Task: estimate the r2SCAN+rVV10 result for the reaction O-H* + MoO2Cl2 → O-MoO2Cl* + HCl at a full inhibitor layer of benzotriazole (bound by benzotriazole + OH* → C6H4N3* + H2O; 3.6 per nm²), less one molecule per cell, on amorphous Al2O3 with 7.2 OH/nm² (1.11 nm² cell) (remark: one patch of a glass that a learned potential made; the slab has a lower form).
Answer: reacting H-Cl distance at the transition state 1.59 Å, reacting Mo-O distance at the transition state 2.01 Å, reacting O-H distance at the transition state 1.15 Å and reacting Mo-Cl distance at the transition state 3.12 Å

Task: estimate the r2SCAN+rVV10 result for the reaction O-H* + HfCl4 → O-HfCl3* + HCl at a full inhibitor layer of 2,2,6,6-tetramethyl-3,5-heptanedione (enol) (bound by Hthd + OH* → C11H19O2* + H2O; 1.4 per nm²) on amorphous SiO2 with 4.1 OH/nm² (1.45 nm² cell) (remark: an unconfirmed saddle; one patch of a glass that a learned potential made; the reference layer relaxed to a lower form; the slab has a lower form).
Answer: reacting H-Cl distance at the transition state 2.49 Å, reacting Hf-O distance at the transition state 2.07 Å, reacting O-H distance at the transition state (shortest of 3) 1.00 Å, reacting O-H distance at the transition state (longest of 3) 3.41 Å and reacting Hf-Cl distance at the transition state 2.55 Å

Q: What does r2SCAN+rVV10 give for the reaction [C2H3O2]H* + HfCl4 → [C2H3O2]HfCl3* + HCl at a full inhibitor layer of acetic acid (bound by AcOH + OH* → C2H3O2* + H2O; 3.9 per nm²) on amorphous Ta2O5 with 4.7 OH/nm² (1.27 nm² cell) (remark: an unconfirmed saddle; one patch of a glass that a learned potential made; the slab has a lower form)?
A: The reacting H-Cl distance at the transition state is 1.46 Å, the reacting Hf-O distance at the transition state is 2.25 Å, the reacting O-H distance at the transition state is 1.36 Å and the reacting Hf-Cl distance at the transition state is 2.68 Å.